DFT results

The band of the symmetric Hf-N stretch of N bonded to two C and Hf (mixed with the rock of CH3 bonded to N; symmetric N-C stretch of CH3 bonded to N; one mode per cell) at the reacting site after the step La-O-H* + Hf(NMe2)4 → La-O-Hf(NMe2)3* + HNMe2 (earlier: LaCp3 binds at O-H and loses Cp as CpH, then H2O replaces the grafted group's Cp with OH, releasing CpH (twice)) on α-cristobalite SiO2(101) with 4.9 single silanols per nm² (1.6 nm² cell) was studied in PBEsol (remark: not checked against measurements; another conformer than in r2SCAN+rVV10; other bonds also changed, which the equation doesn't show; the product may have lower forms; rough, from few k-points), where its infrared intensity (per cell, summed over both in-plane directions) equals 18 km/mol.